Computed values

IrO2 in P42/mnm was studied in DFT-r2SCAN, where its unit cell dimension a equals 4.507 Å, its unit-cell edge length c equals 3.178 Å, its density ρ equals 11.54 g/cc and its average nearest-neighbor distance equals 1.968 Å. Experimentally, IrO2 (P42/mnm) has a = 4.499, c = 3.155 Å (rutile) and a density of 11.7 g/cm³. ordered Sn0.25Si0.75 in P3m1 (-2% (0001) biaxial strain) was studied in DFT-r2SCAN, where its unit cell dimension a equals 3.945 Å, its unit-cell edge length c equals 6.732 Å, its density ρ equals 3.715 g/cc, its average nearest-neighbor distance equals 2.402 Å, its shortest Si–neighbor distance in the first coordination shell equals 2.354 Å and its longest Si bond length in the first coordination shell equals 2.598 Å.